First-principles data

Crystal	Symmetry	Case	Theory	Remark	Result
a-Si$_3$N$_4$ with 4.3 NH$_2$/nm² and 4.3 NH/nm²	-	reaction N-H* + MoCl5 → N-MoCl4* + HCl at a full inhibitor layer of trichloro(propyl)silane (bound by Si(nPr)Cl3 + H* → SiC3H7Cl2* + HCl; 2.6 per nm²), less one molecule per cell,, 1.16 nm² periodic slab, gas held at 10 Pa	transition-state theory on HSE06-D3(BJ)//r2SCAN+rVV10	not checked against measurements; from a constrained structure, not a true saddle; its edge-sharing tetrahedra may be unusually reactive; one patch of a glass that a learned potential made; the slab has a lower form; with estimated vibrations	Arrhenius activation energy of the reaction from the adsorbed state at 400 °C 1.18 eV; log10 of the forward rate constant from the adsorbed state (s⁻¹) at 400 °C 4.4; base-10 logarithm of the reactive sticking coefficient, 400 °C -7.6
gallium nitride	-	phosphorus on the nitrogen site, defect conc. 1E20/cm³, charge 0	PBEsol (partly with r2SCAN force constants) + T-matrix and Boltzmann transport	the same calculation in r2SCAN missed its lab check	average defect scattering rate of 1 THz phonons from mass contrast alone 0.0028 ns⁻¹; average defect scattering rate of 1.5 THz phonons from mass contrast alone 0.014 ns⁻¹; average defect scattering rate of 2 THz phonons from mass contrast alone 0.046 ns⁻¹; average defect scattering rate of 3 THz phonons from mass contrast alone 0.26 ns⁻¹; average defect scattering rate of 4 THz phonons from mass contrast alone 1.2 ns⁻¹; average defect scattering rate of 6 THz phonons from mass contrast alone 1.1 ns⁻¹
a-Al$_2$O$_3$ (7.2 OH/nm²)	-	inhibitor layer of butylamine (bound by BuNH2 + OH* → C4H10N* + H2O), 1.11 nm² supercell	rev-vdW-DF2//r2SCAN+rVV10	r2SCAN+rVV10 missed its lab check on layers' densities and losses; one patch of a glass that a learned potential made; some protons have moved; the full layer is unfavourable at 200 °C and 100 Pa; the slab has a lower form	θ$_{sat}$, until sites run out or further molecules gain over 0.5 eV less than the first 3.6 molecules per nm²
a-SiO$_2$ with 4.1 OH/nm²	-	etch step (*O)2Si(OH)2 + HF(g) → (*O)2SiF(OH) + H2O(g) (HF replacing OH), one Si at the site coordinated before the step to O at 1.60, 1.63, 1.64 and 1.64 Å, 1.45 nm² simulation cell	transition-state theory on ωB97M-V//r2SCAN+rVV10	r2SCAN+rVV10 missed its lab check on barriers; one patch of a glass that a learned potential made; one site of one small amorphous model; the surface is metastable, as it has a lower form	common logarithm of the reaction frequency per free site in s⁻¹ at 25 °C, gas supplied at 1 Torr -3.7; common logarithm of the reaction frequency per free site in s⁻¹ at 250 °C, gas supplied at 1 Torr -1.2; common logarithm of the reaction frequency per free site in s⁻¹ at 600 °C, gas supplied at 1 Torr 0.2; log10(k/s⁻¹) from the adsorbed state at 25 °C -2.4; log10(k/s⁻¹) from the adsorbed state at 250 °C 3.7; log10(k/s⁻¹) from the adsorbed state at 600 °C 6.9
HfZrO4	Pc	Pt on Hf's site, net spin 0 μB at charge -2 and 1 μB at charge -3, in a metastable form at charge -3	HISS	one charge is never the lowest (negative U); the host also self-traps holes; such values missed their lab check	spectral width of the emission at T = 0 K (h⁺ capture, initial q = -3) 0.65 eV
Ni(PF$_3$)$_4$ adsorption on Ni-terminated δ-Ni$_2$Si(100), axes ordered b < a < c	-	-	rev-vdW-DF2	some starts fell apart, so it may be short-lived	length of the longest Ni-P bond within the adsorbed species 2.12 Å; length of the longest F-P bond within the adsorbed species 1.59 Å
Ca-Ti co-doped wurtzite GaN with 25% Ca and 25% Ti on the cation sites	-	zero stress, one Ga$_{24}$Ca$_{12}$Ti$_{12}$N$_{48}$ special quasirandom structure (SQS), single-domain	HSE06	the same calculation in r2SCAN+rVV10 missed its lab check	piezoelectric strain constant d$_{33}$ 12.5 pm/V; piezoelectric strain constant d$_{31}$ -5.0 pm/V; piezoelectric strain constant d$_{15}$ -3.4 pm/V; d33,f (clamped film, along c) 7.00 pm/V
gaseous W(O)H⁺	-	triplet, cation of: hydridooxotungsten	ωB97M-V//ωB97X-D3(BJ)	the singlet is spin-contaminated, so the true gap is probably about twice this	singlet energy relative to the triplet (without ZPE) 0.35 eV
a-InGaZnO$_4$ (cooling rate 270 K/ps)	-	Ga atom (bonded to 4 O; 3.68 Å from the defect) at an O vacancy holding one H (charge +1; as H on metal; the missing O was bonded to 2 In and 1 Ga; nearest metals Ga at 1.5 Å, In at 2.2 Å, In at 2.7 Å, Ga at 3.5 Å and Ga at 3.6 Å)	LAK on r2SCAN geometries	such values missed their lab check; a learned potential made the glass; the sign means little, as η is near 1	⁷¹Ga NMR quadrupolar coupling parameter C_Q -14.6 MHz
gas-phase reaction SiH3(iPr) → SiH3 + iPr	-	-	ωB97M-V//PBE0-D3(BJ)	-	bond dissociation enthalpy, ΔH_298 342.9 kJ mol⁻¹; G(products) − G(reactants) at 298 K and 1 bar 290 kJ mol⁻¹; G(products) − G(reactants) at 500 K and 1 bar 255 kJ mol⁻¹; G(products) − G(reactants) at 700 K and 1 bar 220 kJ mol⁻¹
silicon	-	complex formed by carbon on a lattice site and the hydrogen interstitial, +1 charge state, C_3v configuration	PBEsol at r2SCAN's lattice	-	C-H bond distance at the defect in the 64-site cell 1.126 Å
reaction CHCC* → CH* + C2* on Mo/Si-terminated tetragonal MoSi2(110)	-	-	RPBE//rev-vdW-DF2	not checked against measurements	reaction energy at infinite separation of the adsorbed species -0.87 eV
gas-phase dissociative electron attachment e⁻ + ZrCl(OEt) → Zr(OEt) + Cl⁻	-	-	B2GP-PLYP-D3(BJ)//ωB97X-D3(BJ)	not checked against measurements; a ground state's spin is unsure; spin-contaminated	thermodynamic threshold (T = 0 K) 1.68 eV
gas-phase reaction WF5(hmds) → WF5 + hmds	-	hmds: bis(trimethylsilyl)amido	ωB97M-V//PBE0-D3(BJ)	not checked against measurements; unsure, as CCSD(T) disagrees	bond dissociation enthalpy, ΔH_298 340.5 kJ mol⁻¹; G(products) − G(reactants) at 298 K and 1 bar 266 kJ mol⁻¹; G(products) − G(reactants) at 500 K and 1 bar 216 kJ mol⁻¹; G(products) − G(reactants) at 700 K and 1 bar 167 kJ mol⁻¹
tungsten in place of an ruthenium atom in amorphous Ru$_{72}$B$_{28}$	-	mean across local environments, one per site	r²SCAN	this method missed its lab check; a learned potential made the glass; other atoms move most in some hops; sites were chosen for an easy hop of the host's atom	excess activation energy of vacancy-mediated hopping over Ru's own (hop barrier difference less vacancy binding) -0.05 eV
a-TiO$_2$ (4.1 OH/nm²)	-	reaction [C5H7O2]* + HfCl4 → Cl* + [C5H7O2]HfCl3* at a full inhibitor layer of acetylacetone (enol) (bound by Hacac + OH* → C5H7O2* + H2O; 2.0 per nm²), 1.46 nm² supercell	rev-vdW-DF2//r2SCAN+rVV10	not checked against measurements; one patch of a glass that a learned potential made	reaction energy from the separated reactants to the adsorbed products -0.81 eV
homoepitaxial Co adatom on Co(0001) under 3% biaxial compressive strain	-	-	RPBE	the same calculation in r2SCAN+rVV10 missed its lab check on metal adatoms	E$_{ad}$, free-atom reference (negative for exothermic adsorption) -3.277 eV
gaseous nOctSH	-	name: 1-octanethiol	binary-encounter-Bethe (BEB) theory on Hartree-Fock orbitals with an ωB97M-V threshold	not checked against measurements	10 eV total electron ionisation (EI) cross-section 0.195 Å²; 12 eV total electron ionisation (EI) cross-section 0.637 Å²; 15 eV total electron ionisation (EI) cross-section 2.83 Å²; 20 eV total electron ionisation (EI) cross-section 8.28 Å²; 30 eV total electron ionisation (EI) cross-section 16.4 Å²; 50 eV total electron ionisation (EI) cross-section 23.3 Å²
aqueous cleavage of the B-O bond of [B(OH)2(OOH)-OH]⁻ by H2O2 (keeping its O-O bond)	-	3 additional explicit water molecules, 1 M etchant, dissociative pathway	ωB97M-V/SMD//B3LYP-D4	this method missed its lab check; the change with temperature is unreliable	Δ‡G at 80 °C (greatest increase from the reactants or any preceding local minimum) 74.6 kJ mol⁻¹; log10 of the pseudo-first-order Eyring rate constant per bond in s⁻¹ at 80 °C and 1 mol/L etchant 1.8
elementary step MoO(OH)N* + H* → MoON* + H$_2$O* on β-Mo$_2$N(001) with mixed Mo/N termination	-	-	harmonic transition-state theory on r2SCAN+rVV10//rev-vdW-DF2	the same calculation in rev-vdW-DF2 missed its lab check on barriers; the saddle is only one stage's, and another may be higher; DFT didn't follow the whole path	common logarithm of the rate constant of the forward reaction in s⁻¹ per site, at 200 °C and unit coverages -8.5; common logarithm of the rate constant of the forward reaction in s⁻¹ per site, at 300 °C and unit coverages -4.6; common logarithm of the rate constant of the forward reaction in s⁻¹ per site, at 400 °C and unit coverages -1.9; common logarithm of the rate constant of the back reaction in s⁻¹ per site, at 300 °C and unit coverages 8.8
TS of the ligand exchange GeCl$_4$(g) + SiH$_2$I$_2$(g) → GeCl$_3$I(g) + SiH$_2$ClI(g)	-	reaction path with 2S+1 = 1	ωB97X-D3(BJ)	-	imaginary-mode wavenumber (magnitude) 102 cm^-1; Hirshfeld partial charge summed over the first reactant's atoms -0.19 e
reaction Ti(CH3CH(CH3)O)4(NH2)* → Ti(CH3CH(CH3)O)3(NH2)* + CH3CH(CH3)O* on N/Ti-terminated TiN(100)	-	-	harmonic transition-state theory on r2SCAN+rVV10//rev-vdW-DF2	the same calculation in rev-vdW-DF2 missed its lab check on barriers	base-10 logarithm of the forward reaction rate constant in s⁻¹ at 200 °C -1.5; base-10 logarithm of the forward reaction rate constant in s⁻¹ at 300 °C 1.1; base-10 logarithm of the forward reaction rate constant in s⁻¹ at 400 °C 3.0; common logarithm of the rate constant of the back reaction in s⁻¹ per site, at 300 °C and unit coverages 0.8
gas-phase dissociative electron attachment e⁻ + TaCl4(NEt2) → TaCl3(NEt2) + Cl⁻	-	-	PBE0-D3(BJ)//ωB97X-D3(BJ)	not checked against measurements	thermodynamic threshold (T = 0 K) 0.25 eV
amorphous Si$_{28}$B$_6$P$_4$O$_{75}$ (BPSG, 3 B : 2 P : 14 Si)	-	reaction B-O + H2 → B-H + H-O of one molecule with one B-O bond, at one 1.35 Å bond picked as typical, with the attacked B bonded to 3 O, and the leaving O to 1 B and 1 Si at an angle of 149° to the bond, before the molecule comes	r2SCAN+rVV10	the glass is a bond-switching model	Bader atomic charge Q of the attacked boron centre 2.44 e; net atomic charge of the leaving O from Bader analysis -1.63 e
O at the Σ11 (113)[1-10] symmetric tilt grain boundary in fcc Rh	-	one solute atom per 0.84 nm²	PBEsol	only its sign in r2SCAN was checked against measurements	Rice-Wang embrittlement energy per solute atom, signed negative for embrittlers and positive for cohesion enhancers, solute at its lowest-energy site on either fracture surface -3.00 eV
SiH$_2$N(CH$_3$)$_2$* → SiHN(CH$_3$)$_2$* + H* on C49 TiSi$_2$(021) (Si-terminated, a < c < b setting)	-	-	rev-vdW-DF2	-	r(Si···H) of the scissile bond in the transition structure 2.02 Å; TS imaginary mode frequency with a frozen slab (absolute value) 196 cm^-1; q$_{Bader}$(ads) at the TS -0.86 e; ZPVE correction to the forward barrier height -0.08 eV
a-HfO$_2$ (6.7 OH/nm²)	-	reaction O-H* + MoCl5 → O-MoCl4* + HCl at a full inhibitor layer of aniline (bound by aniline + OH* → C6H6N* + H2O; 4.2 per nm²), less one molecule per cell,, 1.19 nm² periodic slab, gas held at 10 Pa	transition-state theory on rev-vdW-DF2//r2SCAN+rVV10	not checked against measurements; one patch of a glass that a learned potential made; with estimated vibrations	Arrhenius activation energy of the reaction from the adsorbed state at 400 °C 0.77 eV; log10 of the forward rate constant from the adsorbed state (s⁻¹) at 400 °C 7.8; base-10 logarithm of the reactive sticking coefficient, 400 °C -3.1
the aqueous equilibrium [Co(H2O)6]³⁺ + C3H3N2⁻ ⇌ [Co(C3H4N2)(OH)(H2O)4]²⁺ + H2O	-	ligand, in any protonation state: pyrazole	DLPNO-CCSD(T)/CBS//B3LYP-D4 plus ωB97M-V/SMD solvation with no outer waters	the same calculation in ωB97M-V/SMD missed its lab check; the method's mean absolute error on like measurements is 9.5 log units	log10 of the complex formation constant at 25 °C 35.1
amorphous WO$_3$ surface bearing 4.1 OH groups per square nanometer, a model of the native oxide on W metal	-	full inhibitor layer of acetic acid (bound by AcOH + OH* → C2H3O2* + H2O), 1.46 nm² supercell, coverage of 3.4 molecules/nm²	r2SCAN+rVV10	another form might fill its gaps; one patch of a glass that a learned potential made	top of the occupied states of the slab on the absolute (vacuum) energy scale -7.12 eV; vacuum-referenced conduction band minimum (CBM) of the slab -5.09 eV
Cl⁻ + Ga(OH$_2$)⁺ ion-pair channel of gas-phase GaCl(OH$_2$) under electron impact	-	-	CCSD(T)//ωB97X-D3(BJ)	not checked against measurements	thermodynamic threshold (T = 0 K) 6.42 eV
WSi2	I4/mmm	free-standing 1.82 nm thick (110) film, 8 atomic layers, 300 K, current along [1-10]	PBEsol + non-self-consistent spin-orbit coupling on rescaled r2SCAN geometries	not checked against measurements	width-normalised Sharvin conductance G$_{Sh}$/W 7.96 G₀/nm; ballistic conductance normalised to cross-sectional area 0.340 ×10¹⁵ S/m²; area-normalized ballistic conductance relative to bulk 2.57; bulk-normalized conductivity (CRTA, same τ as bulk) 1.07
the reaction Ta(N(CH3)2)(NH)* → Ta(HN(CH3)2)N* on N-terminated ε-TaN(10-11)	-	-	RPBE//rev-vdW-DF2	-	intrinsic activation energy of the surface step, from the adsorbed reactant 1.41 eV